{"formula": "Ba2CaAs2", "sg": "Cmc2_1", "xc": "DFT (PBEsol)", "CBM effective mass [mₑ]": 0.38}
{"formula": "Pb2ZrTiO6", "sg": "Pmm2", "xc": "GW (G₀W₀@PBE)", "calculated E_g (direct) [eV]": 3.665}